Computed values

a free-standing (0001) film of 8 cation layers cut from α (corundum, R-3c) Al2O3, indexed on a 4.8 × 4.8 × 13.0 Å cell, with 1 H2O taken up on each face per 20 Å² cell by r2SCAN+rVV10 (remark: not checked against measurements) => σ_surf along the 4.75 Å cell vector (tension-positive convention) -2.15 N/m, in-plane surface stress normal to the 4.75 Å lattice vector (positive = tensile) -2.22 N/m, shear surface stress along the 4.75 Å cell edge (absolute value) 1.18 N/m